Crystal & Symmetry & System & Theory & Remark & Ionisation energy [eV] \\
\hline
(110) double perovskite Ba$_{2}$CaTeO$_{6}$ surface & - & 8.9 Å film & HSE06 & - & 6.3 \\
(100) Sr$_{2}$TeH$_{2}$ surface & I4/mmm, tetragonal & 6.2 Å film & HSE06 & doubtful: the run may have ended in a false, metastable or unconverged electronic or spin state & 4.3 \\
Mg$_{8}$SiSn$_{3}$ & - & (111) thin film, about 12 Å thick & HLE16 & - & 3.8 \\
(010) YTaN$_{2}$O surface & Pmc2$_{1}$, orthorhombic & 18.4 Å film & HSE06 & - & 5.7 \\
Sr$_{2}$TeBr$_{2}$ & R$\bar{3}$m, rhombohedral & freestanding sheet, 3 layers & TASK & - & 6.2 \\
(100) K$_{2}$NaTiOF$_{5}$ surface & I4mm, tetragonal & 5.9 Å film & HSE12s & - & 8.2 \\
(111) Mg$_{2}$RuH$_{6}$ surface & Fm$\bar{3}$m, cubic & 11.4 Å film & HSE06 & - & 6.1 \\
Sr$_{2}$BiI & - & (11$\bar{2}$0) thin film, about 10 Å thick (on the ordered crystal's own axes), with Sb for the outermost Bi & HSE03 & - & 3.9 \\
MoO$_{2}$Cl$_{2}$ & - & freestanding sheet & PBEsol & - & 8.0 \\
(001) CsAlSe$_{2}$ surface & C2/c, monoclinic & 5.5 Å film & HSEsol & - & 5.5 \\
GeO & - & freestanding sheet & OFR2 & - & 5.8 \\
Tl$_{2}$ZrBr$_{6}$ & R$\bar{3}$, rhombohedral & freestanding sheet, 2 layers & HISS+SOC & - & 7.7 \\
(100) InAl$_{4}$Sb$_{5}$ surface & I$\bar{4}$m2, tetragonal & 4.4 Å film & MGGAC & - & 5.6 \\
Cu$_{2}$ZrS$_{3}$ & P2$_{1}$/m, monoclinic & freestanding sheet, 2 layers & rVV10 & doubtful: the cells may differ in a second way, such as a distortion that only some of them made, so their differences needn't come from the stated change & 5.3 \\
HNiOCl & R3m & (010) surface, 4.9 Å film & HISS & - & 8.0 \\
(010) In$_{2}$VO$_{5}$ surface & Cmcm, orthorhombic & 10.7 Å film & HSE06 & - & 5.0 \\
(11$\bar{2}$0) NaLuSe$_{2}$ surface & R$\bar{3}$m, rhombohedral & 4.0 Å film & sX-LDA & - & 6.2 \\
(100) Ra$_{2}$MgF$_{6}$ surface & I4/mmm, tetragonal & 8.2 Å film & HSE06 & - & 8.6 \\
MgY2Te4 & C2/m & (110) surface, 12.2 Å film & r2SCAN+D3(BJ)+SOC & - & 5.3 \\
(100) CsAgS$_{3}$ surface & C2/c, monoclinic & 11.2 Å film & r2SCAN & - & 5.0 \\
NbMo$_{2}$Se$_{6}$ & - & freestanding sheet & HSE06 & - & 5.8 \\
(010) HgGeSe surface & P2$_{1}$/m, monoclinic & 9.9 Å film & HSE06 & - & 4.5 \\
(010) Rb$_{3}$LaCl$_{6}$ surface & C2/m, monoclinic & 8.0 Å film & r2SCAN & - & 7.0 \\
(100) RaBiO$_{2}$I surface & Cmcm, orthorhombic & 9.2 Å film & HSE06 & - & 5.0 \\